DFT results

formula	space group	method	remark	hole Fröhlich polaron binding energy [meV]	binding energy Eb of the Frohlich electron polaron [meV]
dehydroxylated pyrophyllite (Al₂O₁₁Si₄)	-	r²SCAN	-	649	175
orthorhombic CaO₃Sn	Cmcm	r²SCAN	-	397	103
orthorhombic O₅Sc₂Ti	Cmc2₁	r²SCAN	-	264	390
cubic Al₆Cd₄O₁₂Te	I4̄3m	r²SCAN	-	555	84
monoclinic MgO₄W	P2/c	r²SCAN	-	279	260
monoclinic BCuSSe	Cc	r²SCAN	-	10	9
Ge2SeS	P21/m	r²SCAN	-	22	14
triclinic ordered Hf₀.₇₅Zr₀.₂₅O₂	P1	r²SCAN	-	256	257
tetragonal BeHg₃S₄	I4̄2m	r²SCAN	-	32	15
chalcopyrite AgAlSe₂	-	r²SCAN	-	28	13
AlSiP	R3m	r²SCAN	-	10	10
tetragonal ordered AlSb₀.₅As₀.₅	P4̄m2	r²SCAN	-	8	6
CuAu-ordered InGaP2	P-4m2	r²SCAN	-	10	6
SiC	P3m1	r²SCAN	-	74	41
Ca3MoO6	R-3	r²SCAN	-	516	292
monoclinic BS₂	P2₁/c	r²SCAN	-	30	18
GaNbO4	P2/c	r²SCAN	-	287	196
ZnAl2O4 spinel	Fd-3m	r²SCAN	-	327	135
BaBi2O6	P-31m	r²SCAN	-	272	93
low-temperature argyrodite Cu₈GeS₆	-	r²SCAN	-	21	10
orthorhombic GeTe	Pnma	r²SCAN	-	4	4
rock salt OSr	-	r²SCAN	-	253	148
elpasolite Cs₂F₆NaSc	Fm3̄m	r²SCAN	The zero-point shift is larger than 1.5 eV, far beyond any that we have tested, so it's doubtful	914	704
LiTa3O8	C2/c	r²SCAN	-	303	222
chalcopyrite-type GeP₂Zn	-	r²SCAN	-	6	6
beta-NOTa	P2₁/c	r²SCAN	-	128	91
monoclinic Al₇BN₈	Cm	r²SCAN	-	193	103
α-Ga2O3	R-3c	r²SCAN	-	270	93
cubic MgSe₄Tm₂	Fd3̄m	r²SCAN	-	54	37
rhombohedral ordered ZnSe₀.₅S₀.₅	R3m	r²SCAN	-	33	17
rhombohedral InMg₂NbO₆	R3	r²SCAN	-	297	222
monoclinic Ag₂GeHgS₃Te	Cm	r²SCAN	-	20	7